compound & space group & system & functional & remark & result \\
\hline
zinc blende aluminum monophosphide & - & point defect Pb(Al) & DFT-r2SCAN & - & nearest-neighbour distance dNN of Pb (neighbour: P), charge +1 2.55 Å; Pb off-site displacement, q = +1 0.07 Å \\
alpha-cristobalite SiO2 (101) surface, single silanol coverage 4.9 /nm² & - & reaction O-Ru(C5H5)(CO)2* + H2O → O-Ru(OH)(CO)2* + CpH (co-reactant's ligand exchange; following O-H* + RuCpEt(CO)2 → O-Ru(C5H5)(CO)2* + C2H6; the grafted Ru is bonded to one O of the surface), 1.63 nm² cell & HSE06-D3(BJ)//r2SCAN+rVV10 & r2SCAN+rVV10 missed its lab check on barriers; the path ends above the lowest product, and the step's own rise may be far lower & overall kinetic barrier for reaction and desorption (largest cumulative climb between any state and a later one) 3.13 eV \\
surface reaction MoO2Br_ads → MoO2_ads + Br_ads on tetragonal MoSi2(110) terminated by both Mo and Si atoms & - & - & RPBE//rev-vdW-DF2 & no saddle, and the path may rise further & peak energy of the proposed reaction pathway with respect to the adsorbed reactant 0.17 eV \\
bare m-ZrO2(-111) surface & - & C atom (bonded to H and 3 F) of intact adsorbed CHF3, coverage 0.75 per nm² & r2SCAN on r2SCAN+rVV10 geometries & less sure, as electrons probably drifted into a level that the hole pulls down & net Bader charge of the core-ionized carbon atom, core-hole charge included 0.86 e; adsorbate Bader electron gain in the core-hole state (overstates charge transfer) 0.16 \\
amorphous phase of Ga2O3 & - & reaction Ga-O + H2S → Ga-SH + H-O of one molecule with one Ga-O bond, lowest found in a search over such bonds & r2SCAN+rVV10 & this method missed its lab check on reaction energies; a learned potential made the glass; the search is unsure in glasses with a metal; the attacked bond doesn't fully break & overall reaction energy from the free gas molecule and guest-free glass to the product (negative if downhill) -1.11 eV \\
bilayer of α-In2Se3-type Al2Te3 (fourfold side down) sliding from AbBcA BcCaB to AbBcA CaAbC stacking & - & sites lettered from the bottom, anions in capitals & DFT (LDA) & not checked against measurements; rough, as the gap is nearly or fully closed & change in the electrostatic potential step (top vacuum minus bottom vacuum) 27.1 mV; switchable P_2D (half the absolute change in vertical dipole per area) 0.120 pC/m; peak interlayer shear stress (out of AbBcA BcCaB stacking) 381 MPa \\
rutile tin(IV) oxide & P42/mnm & point defect Co(Sn), charge +1, spin 1, about C2v symmetry, nucleus: Sn with 6 O at 2.05 to 2.11 Å, 3.7 Å from the atom with the most spin, mean of 4 alike & r2SCAN on HSE06 geometries & the ground state is unsure & net spin within the atom's Voronoi cell -0.001 electrons \\
the reactant complex of the gas-phase protolysis Al(CH3)2Cl + HN(CH3)2 → Al(N(CH3)2)(CH3)Cl + CH4 & - & singlet & ωB97X-D3(BJ) & - & r(H–C) for the bond made in the reaction 3.27 Å; MBO(H–C) for the bond formed during the reaction 0.00 \\
a-HfO2/a-Al2O3 stack & - & added F atom (bonded to 1 Al at 1.91 Å and 1 Hf at 2.12 Å with an angle of 139°; 0.1 Å into the amorphous Al2O3 from the interface) at an O vacancy with added F (charge +1; 0.1 Å into the amorphous Al2O3 from the interface) in a stack & DFT-HSE06 & one small model of the interface; includes a wider rearrangement of the stack; atoms move off their sites & IAO partial charge on F in the ground state -0.49 e \\
complexation reaction [Mn(H2O)6]³⁺ + C2H6O7P2²⁻ = [Mn(C2H6O7P2)(H2O)4]⁺ + 2 H2O in water & - & ligand, in any protonation state: 1-hydroxyethane-1,1-diphosphonate & ωB97M-V/SMD//B3LYP-D4 with no outer waters & this method missed its lab check; the method's mean absolute error on like measurements is 9.3 log units & common logarithm of the equilibrium binding constant at 25 °C 29.6; standard Gibbs free energy change for the reaction at 25 °C -168.8 kJ mol⁻¹ \\
sinoite (disilicon dinitride oxide) & - & nearest-neighbor B(Si)–F(O) pair, in its lowest form at each charge & DFT-HSE06 & not checked against measurements & lowest principal value of the force dipole tensor at defect charge q = 0 (positive when it dilates the crystal) -6.8 eV; intermediate eigenvalue of the elastic dipole tensor in charge state 0 (positive for lattice expansion) -3.7 eV; largest principal value of the elastic dipole tensor in charge state 0 (positive for lattice expansion) 4.8 eV \\
Σ3 (111)[1-10] symmetric tilt grain boundary in fluorite CoSi2 & - & pulled along its normal at 0 K with the lateral lattice held, 30-site bicrystal 3.8 Å across at its narrowest with boundaries 15 Å apart, 450 eV cutoff, strain counted from the clean bicrystal's length, tension positive & DFT-PBEsol & a lower structure of the boundary may exist; the cell has a further fault beside this boundary & normal component of stress at 15.75% extension 29.1 GPa \\
amorphous InGaZnO4 capped with amorphous SiO2 (model no. 2) & - & O atom (bonded to 1 Si at 1.58 Å and 1 In at 2.05 Å with an angle of 130°; 2.7 Å from the defect's centre; 1.7 Å into the amorphous SiO2 from the interface) at an O vacancy with added 2 F (charge 0; at the interface) in a stack & r2SCAN ΔSCF on HSE06 geometries & atoms' shifts narrowly missed their lab check; one small model of the interface; includes this model's interface dipole & ΔBE(O 1s) vs. the interior mean of defect-free amorphous InGaZnO4 -0.52 eV \\
single Co adatom on the Cu_0.75Zr_0.25 top layer of Cu(111) & - & - & r2SCAN+rVV10 & the adatom is metastable, as it's lower once it enters or rearranges the surface; functionals disagree on its spin; the added element's arrangement is assumed & energy change upon incorporation by exchange with a surface atom -0.908 eV \\
the gas-phase dissociation RhCp(vtms)(CO) → Rh(vtms)(CO) + Cp & - & vtms: vinyltrimethylsilane & ωB97M-V//ωB97X-D3(BJ) & not checked against measurements & ΔE_diss(0 K) 3.45 eV \\
superlattice of alternating rutile TiO2 and HfO2 layers in the (101) orientation & - & 1 and 3 cation planes in turn, stress-free, space group Pc, the ideal rutile cell's axes & r2SCAN+rVV10 & not checked against measurements & a-axis length 4.766 Å; b-axis length 4.775 Å; lattice parameter c 3.154 Å; volume per f.u. 35.90 Å^3; largest cell-angle deviation Δθ_max from 90° 0.3 degrees \\
Pca2_1 ZrO2 (001) slab in vacuum (6 cation layers) & - & polar axis c, 1×2 cell, with 2 × (OH⁻ added on the positive face and H⁺ added on the negative face), doped with 1 Mg for Zr and 1 O vacancy per 53 Å² cell, dopants in the middle layers & PBEsol on r2SCAN+rVV10 geometries & not checked against measurements; the doped film is only metastable; includes a rearrangement of a face & Mg incorporation energy from rock salt MgO with monoclinic ZrO2 formed 0.480 eV per Mg \\
hydroxylated wurtzite ZnO(0001), with 5.6 bridging OH per nm² & - & ordered monolayer of the aminosilane C8H21NSi (O-H* + R-SiMe2(NMe2) → O-SiMe2R* + HNMe2, R = butyl), 2.22 molecules per nm², 2 per cell & r2SCAN+rVV10 on rev-vdW-DF2 geometries & this kind of calculation missed its lab check; the polar slab has an unscreened field; such changes were mostly too negative & work function shift ΔΦ on coating (vacuum-level step, excluding band bending) 0.72 eV \\
orthorhombic molybdenum hemicarbide & Pbcn & Cr impurity, rich limits set by the pure elements or spontaneous vacancies, ignoring other compounds & optB86b-vdW on r2SCAN geometries & not checked against measurements & Q_int (equilibrium, Mo-rich, from the most stable site) 4.62 eV; Q_int (equilibrium, C-rich, from the most stable site) 4.90 eV \\
4H-carborundum & P63mc & nearest-neighbor V(Si)–F(i) pair, on the quasi-cubic site of Si, net spin 2 μB at charge -1 and 1 μB at charge -2 & DFT-HSE06 & the spin is unsure; from an extrapolated curve; such barriers missed their lab check, and real ones can be far lower & classical e⁻ capture barrier (CCD curve crossing, q_initial = -1) 0.02 eV \\
monoclinic hafnium(IV) oxide & P21/c & nearest-neighbor Lu(Hf)–Sn(Hf) pair, charge 0, spin 1/2, about C1 symmetry, nucleus: O with 3 Hf at 2.05 to 2.13 Å, 2.76 Å from the atom with the most spin & r2SCAN on HSE06 geometries & - & net spin within the atom's Voronoi cell 0.029 electrons \\
2H-tungsten(IV) selenide & P63/mmc & nearest-neighbor O(Se)–V(Se) pair, 2H polytype, at the measured lattice, charge 0, C3v symmetry, local vibrational mode: the 2nd highest of 2, 2-fold degenerate & DFT-r2SCAN & - & KE(defect O)/KE(mode) 0.95 \\
reaction Ru(CH2CHCH2)2(cod)* → Ru(CH2CHCH2)(CH2CCH2)(cod)* + H* on Ru(0001) precovered with 7.5 O per nm² & - & 1.59 nm² cell, cod: 1,5-cyclooctadiene & RPBE//rev-vdW-DF2 & it binds differently on the clean surface & change in transition-state energy from the clean surface, with both energies relative to the gas -0.05 eV \\
isolated hafnium adatom at an A step on Hf(0001) & - & - & r2SCAN+rVV10 & the slab's magnetism may be an artefact & E_step − E_terrace (adatom at the lower step edge) -1.060 eV \\
wurtzite GaN & P63mc & Fe on Ga's site next to P on N's site, charge +1, spin 2, about C3v symmetry, nucleus: Ga with 4 N at 1.94 to 1.96 Å, 3.24 Å from the atom with the most spin, mean of 6 alike & DFT-HSE06 & may be spin-contaminated; the isotropic part lacks core polarization & ⁶⁹Ga principal hyperfine coupling constant (smallest in magnitude) 8.35 MHz; middle principal value of A(⁶⁹Ga) by magnitude 9.12 MHz; ⁶⁹Ga A-tensor eigenvalue of largest magnitude 13.2 MHz \\
m-phase HfO2(001) contacted on both sides by Ti3AlC(001) & - & O atom (bonded to 3 Hf at 2.06 to 2.36 Å and 1 Ti at 2.26 Å; 3.9 Å from the defect's centre; 3.1 Å into the monoclinic HfO2(001) from the electrode's outer plane) at Cl on C's site (0.8 Å into the electrode from the electrode's outer plane) in a stack & PBEsol ΔSCF on r2SCAN geometries & atoms' shifts narrowly missed their lab check; one small model of the interface; includes a wider rearrangement of the stack; the stack's own moments are left out & O 1s BE shift vs. the same atom without the defect 0.23 eV; initial-state component of the O 1s CLS vs. the same atom in the defect-free cell 0.32 eV; O 1s chemical shift due to final-state effects, relative to the same atom in the defect-free system -0.09 eV \\
polar orthorhombic (Pca21) HfO2 with Gd on 12.5% of the cation sites and compensating vacancies on 3.12% of the O sites & - & (111) film at +2% biaxial strain, one quasi-random Hf28Gd4O62 cell, uniform polarization reversal with oxygen crossing the cation planes, through Pbcm & DFT (LDA) & the same calculation in r2SCAN+rVV10 missed its lab check; real films switch at far lower fields & ideal coercive field from the steepest point of the switching energy profile, forward 23.5 MV/cm; intrinsic coercive field from the maximum slope of the switching path, backward 31.6 MV/cm \\
a single Ge adatom on Ta(110) & - & - & r2SCAN+rVV10 & not checked against measurements & E_ads (vs. isolated atom, negative = bound) -5.197 eV \\
3C-gallium monophosphide & - & point defect Mo(Ga), net spin 1 μB at charge 0 and 0 μB at charge -1 & DFT-HSE06 & such values missed their lab check & E(q = 0, Req of q = -1) − E(q = 0, Req of q = 0) 0.09 eV; Huang-Rhys parameter for charge state 0, from the relaxed geometry of charge state -1 3.1; effective vibrational energy ħΩ of the charge 0 state along the 0/-1 configuration coordinate 24 meV; E(q = -1, Req of q = 0) − E(q = -1, Req of q = -1) 0.09 eV; Huang-Rhys parameter for charge state -1, from the relaxed geometry of charge state 0 3.1; effective vibrational energy ħΩ of the charge -1 state along the 0/-1 configuration coordinate 24 meV \\
fluorinated anatase TiO2(101) (F_term = 5.2 nm⁻², F_br = 5.2 nm⁻²) after exchanging 5.2 O nm⁻² for 2 F each & - & 1.16 nm² cell & rev-vdW-DF2//r2SCAN+rVV10 & a rebuilt layer, which a real surface needn't reach & E_vac(modified) − E_vac(unmodified), each relative to the potential deep in the slab 0.02 eV \\
HfZrO4 & Pc & Sc on Hf's site next to Ta on Hf's site, polar orthorhombic phase, Hf and Zr in alternate (001) planes, charge -1, spin 1/2, about C1 symmetry & PBEsol on HSE06 geometries & - & N↑ − N↓ summed over all Hf atoms 0.03 electrons; N↑ − N↓ summed over all O atoms 0.25 electrons; N↑ − N↓ summed over all Sc atoms 0.00 electrons; N↑ − N↓ summed over all Ta atoms 0.54 electrons; N↑ − N↓ summed over all Zr atoms 0.17 electrons \\
cubic ScAl & Pm-3m & Ga diffusion by exchange with a vacancy, starting from Ga on Sc's site and a vacancy of Sc, whose lowest pair has Ga moved to Al's site & optB86b-vdW on r2SCAN geometries & the same calculation in r2SCAN missed its lab check; the whole cell distorts, so it may depend on the cell's size; an upper bound & extrinsic diffusion activation energy (fixed vacancy concentration) 0.93 eV \\